{"formula": "La5YAu4Cd2", "sg": "I4mm", "xc": "MACE-MPA-0 (machine-learned potential)", "elastic tensor component C44 [GPa]": 16.95, "Poisson's ratio (Voigt–Reuss–Hill average)": 0.366, "v_L (polycrystal) [km/s]": 2.971, "polycrystalline transverse sound velocity [km/s]": 1.367, "Debye temperature from elastic wave velocities [K]": 151.8}